Q: What does r2SCAN, against HSE06's band edges give for a Pᵢ center in Ga₃AlO₆ (#2)?
A: The donor CTL below the CB minimum is 1.22 eV, the EA − EV is 3.41 eV and the deepest defect level measured from the nearest band edge is 1.87 eV.

Q: What does DFT-PBEsol give for Fe₂Al₃ (#139) (remark: the magnetic order is undecided)?
A: The maximum atomic magnetic moment μ_max is 0.13 μB, the saturation magnetisation μ_0M_s is 0.05 T, the absolute DOS spin polarization at EF is 38 % and the energetic preference for ferromagnetism over the lowest-lying alternative ordering is 1 meV per magnetic atom.

Task: estimate the DFT-r2SCAN result for the (10-10) surface of Hf2CoAl3 (P63/mmc).
Answer: surface energy per unit area 1.96 J/m²

Task: estimate the r2SCAN+rVV10 result for Na3ZnF6 (P21/c) (remark: the magnetic order is undecided).
Answer: net spin moment 0.10 μB/atom

Q: What does r2SCAN+rVV10 give for InTa2Se4 (Imm2)?
A: The shear modulus μ is 27 GPa and the E is 69 GPa.

Task: estimate the DFT-r2SCAN result for Ruddlesden-Popper BaGd₂Mn₂O₇ (#136) (remark: the magnetic order is undecided).
Answer: maximum atomic magnetic moment μ_max 6.83 μB, saturation magnetisation μ_0M_s 0.00 T, absolute DOS spin polarization at EF 0.00 % and energetic preference for ferromagnetism over the lowest-lying alternative ordering -7 meV per magnetic atom

Task: estimate the r2SCAN+U result for weberite-type Ag₂NiCrF₇.
Answer: mean atomic volume 13.0 Å³ per atom

Q: What does DFT-r2SCAN give for the (111) facet of ScNiB₄ (#55) (nonmagnetic calculation)?
A: The surface energy per unit area is 2.23 J/m².

Task: estimate the DFT-r2SCAN result for the (11-20) surface of Li7Mg6 (R-3m) (remark: on (11−20), next to Li and Mg).
Answer: energy of dissociatively adsorbed H₂ with adjacent fragments, using the r²SCAN functional -1.15 eV

Q: What does r2SCAN+rVV10 give for the (110) facet of Rb₂Se₂S (#36)?
A: The ionization energy is 3.98 eV.

Q: What does DFT-r2SCAN give for the (010) facet of V₃CrC (#12) (nonmagnetic calculation)?
A: The surface energy per unit area is 2.90 J/m².

Task: estimate the DFT-HSE06 result for LuTiO3Br (C2/m).
Answer: net spin moment 0.00 μB/atom

Task: estimate the DFT (LDA) result for the (111) facet of NiSi₂ (#225) (nonmagnetic calculation).
Answer: WF 4.73 eV
Experimentally, NiSi2 (Fm-3m) has a work function of 5.03 eV.

Task: estimate the r2SCAN+rVV10 result for BiCuTe₂ (#156).
Answer: shear modulus μ 22 GPa and E 59 GPa

Q: What does DFT-r2SCAN give for ScZr₂N₃ (#164)?
A: The incompressibility is 246 GPa.

Q: What does DFT-r2SCAN give for GdGaGe (#156)?
A: The mean atomic volume is 21.4 Å³ per atom.